First-principles data

barium platinum titanium oxide (Ba6PtTi5O18) (P3m1, no. 156) was studied in HSEsol, where its theoretical VBM–CBM gap equals 3.47 eV. Within r²SCANh, strontium palladium tin oxide (Sr23PdSn4O32) (Cmmm, no. 65) is found to have a density of 5.05 g/cm³ and an energy relative to competing phases of 64 meV/atom.